First-principles data

Formula  Space group  System  Functional  Remark  Result  experiment
ordered Cd0.75Zn0.25Se0.75Te0.25  Pm, No. 6  -  PET-MAD-S 1.6 (machine-learned potential)  -  minimum optical phonon frequency ω_min at the Γ point (imaginary modes negative) 35.92 cm^-1  -
HfMoS3Te  P3m1, No. 156  -  HSE06  doubtful: it includes the strain energy of another functional's geometry  E_f -1.00 eV atom⁻¹  -
AgAlS2 (silver aluminum sulfide)  R-3m, No. 166  +2% biaxial strain in (0001), no Poisson relaxation  PET-OMat-S (machine-learned potential)  -  ΔE vs. the undeformed cell 6.529 meV/atom; average in-plane stress (tensile positive) 2.428 GPa  -
Ba3Sc2Cu2O5Se2  I4/mmm, No. 139  in the Ba3Sc2Cu2O5S2 lattice  HSE06  -  average nearest-neighbor distance ⟨dNN⟩ 2.320 Å; average nearest-neighbor distance at the 4-coordinate Se site 2.505 Å  -
Ti3ZnCo2  P4/mmm, No. 123  -  PBEsol  -  minimum optical phonon frequency ω_min at the Γ point (imaginary modes negative) 89.16 cm^-1  -
CaZnGe  P6_3/mmc, No. 194  -  LDA  -  electronic DOS in a window of about ±0.2 eV centered on the Fermi energy 0.161 states/eV per atom  -
NiCu2  I4/mmm  -2.4% uniaxial strain along [110], other dimensions held  HSE06  -  theoretical E_gap 0.00 eV  -
Hf2Mn3Fe  R-3m, No. 166  under uniaxial strain of +1% in the [0001] direction  r2SCAN  -  electronic DOS in a window of about ±0.2 eV centered on the Fermi energy 0.668 states/eV per atom; spin polarisation near the Fermi level 56.42 %; maximum atom-resolved spin moment 1.993 Bohr magnetons  -
MoTe2 (molybdenum ditelluride)  P-6m2, No. 187  ε_biax = +1% in the (0001) plane  rev-vdW-DF2  -  theoretical E_gap 0.95 eV  unstrained MoTe2 (phase not stated): band gap = 1.0 eV (layer-type structure)
Li2BeSnTe4  I-4, No. 82  -  MACE-MPA-0 (machine-learned potential)  -  c44 20.18 GPa; νH 0.298; isotropic aggregate VP 3.237 km/s; transverse sound velocity vt of the polycrystalline aggregate 1.737 km/s; θD^el 186.3 K  -
HfNbRuZn  I4/mmm, No. 139  -  HISS  -  average volume per atom 16.5 Å3/atom  -
Ag5In  C2/m  -  HSE06  -  E_f -0.06 eV atom⁻¹  -
YPt2B2C (yttrium platinum borocarbide)  I4/mmm, No. 139  -  PET-OMat-S (machine-learned potential)  -  c44 60.45 GPa; νH 0.321; isotropic aggregate VP 5.367 km/s; transverse sound velocity vt of the polycrystalline aggregate 2.754 km/s; θD^el 390.9 K  -
ZrCo5  F-43m, No. 216  -  PBEsol+DMFT  -  highest long-lived on-site d-electron moment in the paramagnetic (PM) phase 1.530 Bohr magnetons; maximum instantaneous local moment of a d shell 1.829 Bohr magnetons  -
LiCo2Si  Fm-3m, No. 225  -  RPA@PBEsol  doubtful: it includes the strain energy of another functional's geometry  E_f -0.30 eV atom⁻¹  -
Sc3CoAl3Ga2  P-62m  -  r2SCAN+rVV10  -  E_f -0.69 eV atom⁻¹  -
TiPtSi  P-62m  -  AM05  -  relative energy vs. the F-43m polymorph -72.62 meV/atom  -
SrGeP  P4/nmm  -  HSE06  without LO-TO splitting  highest-frequency Γ mode without LO–TO splitting 415 cm^-1  -
RhSi2  Fm-3m, No. 225  -  r2SCAN  -  average volume per atom 15.0 Å3/atom  -
MgCd2Zn3S6  P3m1, No. 156  -  PBEsol  -  minimum optical phonon frequency ω_min at the Γ point (imaginary modes negative) 30.85 cm^-1; direction-averaged optical dielectric constant 5.792; mean phonon thermal conductivity κph at a temperature of 300 K 8.576 W m-1 K-1; basal-plane (⊥ c) lattice thermal conductivity at T = 300 K 9.933 W m-1 K-1; Tr(κL)/3 at 300 K with zero isotopic mass variance 8.917 W m-1 K-1; directionally averaged long-wavelength refractive index 2.407  -
Sn3SSe2  C2/m  -  MS1  doubtful: it includes the strain energy of another functional's geometry  E_f -0.34 eV atom⁻¹  -
SiH3Br  Cmc21  -  GW (G0W0 from PBE)  -  theoretical minimum direct energy gap 7.669 eV  -
Cu5In  C2/m, No. 12  -  PBEsol  -  minimum optical phonon frequency ω_min at the Γ point (imaginary modes negative) 78.44 cm^-1  -
Li3Cl2At  Imm2  -2.4% biaxial strain in the (001) plane  r2SCAN  -  minimum optical phonon frequency ω_min at the Γ point (imaginary modes negative) 55.09 cm^-1; direction-averaged optical dielectric constant 2.911; directionally averaged long-wavelength refractive index 1.706  -